Computed values

With transition-state theory on r²SCAN+rVV10, we obtain for the reaction N-H* + MoCl5 → N-MoCl4* + HCl at a full inhibitor layer of CF3COOH (bound by CF3COOH + NH2* → C2O2F3* + NH3; 3.4 per nm²) on amorphous Si3N4 with 4.3 NH2 and 4.3 NH per nm² (1.16 nm² cell, gas at 10 Pa) (remark: not checked against measurements; its edge-sharing tetrahedra may be unusually reactive; one patch of a glass that a learned potential made; the slab has a lower form; with estimated vibrations) a Arrhenius activation energy of the reaction from the adsorbed state (400 °C) of 2.01 eV, a log10 of the prefactor of the reaction from the adsorbed state in s⁻¹ (400 °C) of 10.7, a log10 of the rate constant of the reaction from the adsorbed state in s⁻¹ (400 °C) of -4.4, a log10 of the reverse rate constant in s⁻¹ (400 °C) of -0.9 and a log10 of the reaction probability per collision (400 °C) of -16.8.
With transition-state theory on optB88-vdW//r²SCAN+rVV10, we obtain for the reaction C4H10O3P* + H2O → BuPO3H2 + OH* at a full inhibitor layer of butylphosphonic acid (bound by BuPO3H2 → PC4H10O3* + ½ H2; 5.4 per nm²) on bare Cu(111) (1.48 nm² cell, gas at 10 Pa) (remark: r2SCAN+rVV10 missed its lab check on layers' densities and losses; includes a rearrangement of the surface; other bonds change too) a Arrhenius activation energy of the reaction from the adsorbed state (250 °C) of 0.60 eV and a log10 of the rate constant of the reaction from the adsorbed state in s⁻¹ (250 °C) of 7.7.
Calculations on the reaction O-H* + Hf(MeCp)2Me2 → O-Hf(MeCp)2Me* + CH4 (Hf(MeCp)2Me2 = dimethylbis(methylcyclopentadienyl)hafnium) at a full inhibitor layer of bis(dimethylamino)dimethylsilane (bound by SiMe2(NMe2)2 + H* → SiC4H12N* + C2H7N; 1.7 per nm²), less one molecule per cell, on amorphous HfO2 with 6.7 OH per nm² (1.19 nm² cell, gas at 10 Pa) with transition-state theory on optB88-vdW//r²SCAN+rVV10 (remark: not checked against measurements; one patch of a glass that a learned potential made; with estimated vibrations) yield a Arrhenius activation energy of the reaction from the adsorbed state (250 °C) of 0.98 eV, a log10 of the rate constant of the reaction from the adsorbed state in s⁻¹ (250 °C) of 2.1, a log10 of the reverse rate constant in s⁻¹ (250 °C) of -8.9, a Arrhenius activation energy of desorption of the gaseous product (250 °C) of 0.24 eV, a log10 of the rate constant of desorption of the gaseous product in s⁻¹ (250 °C) of 10.6 and a log10 of the reaction probability per collision (250 °C) of -2.3.
Calculations on the reaction SiH2I2 → SiH2I* + I* at a full inhibitor layer of butanethiol (bound by BuSH → C4H9S* + ½ H2; 5.6 per nm²), less one molecule per cell, on bare TiN(100) (1.78 nm² cell, gas at 10 Pa) with transition-state theory on r²SCAN+rVV10 (remark: not checked against measurements; from a constrained structure, not a true saddle; the reference layer relaxed to a lower form; the top may be a constrained point on the way into the layer; with estimated vibrations) yield a Arrhenius activation energy of the reaction from the adsorbed state (400 °C) of 0.44 eV, a log10 of the prefactor of the reaction from the adsorbed state in s⁻¹ (400 °C) of 12.2, a log10 of the rate constant of the reaction from the adsorbed state in s⁻¹ (400 °C) of 8.9, a log10 of the reverse rate constant in s⁻¹ (400 °C) of 7.0 and a log10 of the forward rate per site in s⁻¹, ignoring the reverse reaction (400 °C) of -1.9.
With transition-state theory on ωB97M-V//r²SCAN+rVV10, we obtain for the reaction [CHO2]* + Mo(CO)6 → [CHO2]Mo(CO)5* + CO at a full inhibitor layer of HCOOH (bound by HCOOH + OH* → CHO2* + H2O; 4.1 per nm²) on amorphous SiO2 with 4.1 OH per nm² (1.45 nm² cell, gas at 10 Pa) (remark: not checked against measurements; from a constrained structure, not a true saddle; one patch of a glass that a learned potential made; the slab has a lower form; with estimated vibrations) a Arrhenius activation energy of the reaction from the adsorbed state (250 °C) of 1.33 eV, a log10 of the rate constant of the reaction from the adsorbed state in s⁻¹ (250 °C) of 0.1, a log10 of the reverse rate constant in s⁻¹ (250 °C) of 6.6 and a log10 of the reaction probability per collision (250 °C) of -11.9.
With transition-state theory on r²SCAN+rVV10, we obtain for the reaction O-H* + GaMe3 → O-GaMe2* + CH4 (GaMe3 = trimethylgallium) at a full inhibitor layer of aniline (bound by aniline + OH* → C6H6N* + H2O; 4.5 per nm²), less one molecule per cell, on amorphous Al2O3 surface bearing 7.2 OH groups per nm² (at a gas pressure of 10 Pa, in a 1.11 nm² simulation cell) (remark: not checked against measurements; a higher saddle may lie on the way; one patch of a glass that a learned potential made; the slab has a lower form; with estimated vibrations) a Arrhenius activation energy of the reaction from the adsorbed state (250 °C) of 1.18 eV, a log10 of the prefactor of the reaction from the adsorbed state in s⁻¹ (250 °C) of 8.6, a log10 of the rate constant of the reaction from the adsorbed state in s⁻¹ (250 °C) of -2.8, a log10 of the reverse rate constant in s⁻¹ (250 °C) of -3.9 and a log10 of the reaction probability per collision (250 °C) of -10.9.
Calculations on the reaction aniline → NHPh* + H* (by N-H scission, opening one of the surface's Si-Si bonds) on H-passivated Si(100)-2×1 with each dimer atom bonded to one H (at a gas pressure of 10 Pa, in a 1.18 nm² simulation cell) with transition-state theory on r²SCAN+rVV10 (remark: this method missed its lab check on sticking probabilities; the saddle covers only part of the step) yield a Arrhenius activation energy of the reaction from the adsorbed state (250 °C) of 1.08 eV, a log10 of the prefactor of the reaction from the adsorbed state in s⁻¹ (250 °C) of 11.2, a log10 of the rate constant of the reaction from the adsorbed state in s⁻¹ (250 °C) of 0.8, a log10 of the reverse rate constant in s⁻¹ (250 °C) of -0.9 and a log10 of the forward rate per site in s⁻¹, ignoring the reverse reaction (250 °C) of -8.4.
With transition-state theory on optB88-vdW//r²SCAN+rVV10, we obtain for the reaction Ru(dmbd)(CO)3 → Ru(dmbd)(CO)2* + CO* (Ru(dmbd)(CO)3 = tricarbonyl(2,3-dimethylbutadiene)ruthenium) at a full inhibitor layer of ethanol (bound by EtOH → C2H5O* + ½ H2; 5.7 per nm²) on clean (0001) surface of ruthenium (at a gas pressure of 10 Pa, in a 1.57 nm² simulation cell) (remark: not checked against measurements; from a constrained structure, not a true saddle; the inhibitors move aside, over an unknown barrier; the top may be a constrained point on the way into the layer; with estimated vibrations) a Arrhenius activation energy of the reaction from the adsorbed state (250 °C) of 1.26 eV, a log10 of the rate constant of the reaction from the adsorbed state in s⁻¹ (250 °C) of 0.0, a log10 of the reverse rate constant in s⁻¹ (250 °C) of 0.0 and a log10 of the reaction probability per collision (250 °C) of -14.1.
Calculations on the reaction [C4H8O]H* + Hf(NMe2)4 → [C4H8O]Hf(NMe2)3* + HNMe2 (Hf(NMe2)4 = tetrakis(dimethylamido)hafnium) at a full inhibitor layer of butanal (bound by butanal + H* → C4H9O*; 3.0 per nm²) on hydroxylated monoclinic ZrO2(-111), with 4.5 bridging OH per nm² (1.33 nm² cell, gas at 10 Pa) with transition-state theory on HSE06-D3(BJ)//r²SCAN+rVV10 (remark: not checked against measurements; from a constrained structure, not a true saddle; the top may be a constrained point on the way into the layer; with estimated vibrations) yield a Arrhenius activation energy of the reaction from the adsorbed state (250 °C) of 0.78 eV, a log10 of the rate constant of the reaction from the adsorbed state in s⁻¹ (250 °C) of 0.2, a log10 of the reverse rate constant in s⁻¹ (250 °C) of 3.9 and a log10 of the reaction probability per collision (250 °C) of -11.7.
With transition-state theory on r²SCAN+rVV10, we obtain for the reaction Ru(tmm)(CO)3 → Ru(tmm)(CO)2* + CO* (Ru(tmm)(CO)3 = tricarbonyl(trimethylenemethane)ruthenium) at a full inhibitor layer of acetylacetone (enol) (bound by Hacac → C5H7O2* + ½ H2; 3.3 per nm²) on clean (110) surface of molybdenum (at a gas pressure of 10 Pa, in a 1.54 nm² simulation cell) (remark: not checked against measurements; a higher saddle may lie on the way; an unconfirmed saddle; with estimated vibrations) a Arrhenius activation energy of the reaction from the adsorbed state (250 °C) of 2.66 eV, a log10 of the prefactor of the reaction from the adsorbed state in s⁻¹ (250 °C) of 10.8, a log10 of the rate constant of the reaction from the adsorbed state in s⁻¹ (250 °C) of -14.8, a log10 of the reverse rate constant in s⁻¹ (250 °C) of -7.5 and a log10 of the reaction probability per collision (250 °C) of -28.2.
Calculations on the reaction O-H* + Ru(tmm)(CO)3 → O-Ru(CO)3(tmm·H)* (Ru(tmm)(CO)3 = tricarbonyl(trimethylenemethane)ruthenium) at a full inhibitor layer of trimethoxy(propyl)silane (bound by Si(nPr)(OMe)3 + H* → SiC5H13O2* + CH4O; 1.6 per nm²), less one molecule per cell, on amorphous Ta2O5 surface bearing 4.7 OH groups per nm² (at a gas pressure of 10 Pa, in a 1.27 nm² simulation cell) with transition-state theory on optB88-vdW//r²SCAN+rVV10 (remark: not checked against measurements; one patch of a glass that a learned potential made; the slab has a lower form; with estimated vibrations) yield a Arrhenius activation energy of the reaction from the adsorbed state (250 °C) of 0.98 eV, a log10 of the rate constant of the reaction from the adsorbed state in s⁻¹ (250 °C) of 3.4, a log10 of the reverse rate constant in s⁻¹ (250 °C) of 1.0 and a log10 of the forward rate per site in s⁻¹, ignoring the reverse reaction (250 °C) of -3.3.
With transition-state theory on rev-vdW-DF2//r²SCAN+rVV10, we obtain for the reaction [CH3S]* + MoCl5 → Cl* + [CH3S]MoCl4 at a full inhibitor layer of methanethiol (bound by MeSH → CH3S* + ½ H2; 8.1 per nm²), less one molecule per cell, on clean (110) surface of tungsten (at a gas pressure of 10 Pa, in a 1.48 nm² simulation cell) (remark: not checked against measurements; each molecule is taken to wait as the bound ion; from a constrained structure, not a true saddle; the adsorbed precursor is ionized, so this holds only at about one per cell; the products lie above the transition state; the reference layer relaxed to a lower form; with estimated vibrations) a Arrhenius activation energy of the reaction from the adsorbed state (400 °C) of 1.53 eV and a log10 of the rate constant of the reaction from the adsorbed state in s⁻¹ (400 °C) of -0.1.
Calculations on the reaction OH* + BuPO3H2 → O2P(OH)Bu* + H2O (BuPO3H2 = butylphosphonic acid) on Cu2O(100) with 5.6 bridging OH per nm² (a model of copper's native oxide) (1.43 nm² cell, gas at 10 Pa) with transition-state theory on r²SCAN+rVV10 (remark: this method missed its lab check on sticking probabilities) yield a Arrhenius activation energy of the reaction from the adsorbed state (250 °C) of 0.41 eV, a log10 of the prefactor of the reaction from the adsorbed state in s⁻¹ (250 °C) of 12.9, a log10 of the rate constant of the reaction from the adsorbed state in s⁻¹ (250 °C) of 9.0, a log10 of the reverse rate constant in s⁻¹ (250 °C) of 13.0 and a log10 of the reaction probability per collision (250 °C) of 0.0.
With transition-state theory on rev-vdW-DF2//r²SCAN+rVV10, we obtain for the reaction Ru(tmm)(CO)3 → Ru(tmm)(CO)2* + CO (Ru(tmm)(CO)3 = tricarbonyl(trimethylenemethane)ruthenium) at a full inhibitor layer of aniline (bound by aniline + OH* → C6H6N* + H2O; 3.8 per nm²), less one molecule per cell, on disordered RuO2/Ru(0001) with 3.8 OH nm⁻², a stand-in for ruthenium's native oxide (at a gas pressure of 10 Pa, in a 1.57 nm² simulation cell) (remark: not checked against measurements; from a constrained structure, not a true saddle; its electronic state is in doubt; one patch of a glass that a learned potential made; the true top may be higher; with estimated vibrations) a Arrhenius activation energy of the reaction from the adsorbed state (250 °C) of 1.70 eV, a log10 of the rate constant of the reaction from the adsorbed state in s⁻¹ (250 °C) of -3.9 and a log10 of the reaction probability per collision (250 °C) of -15.0.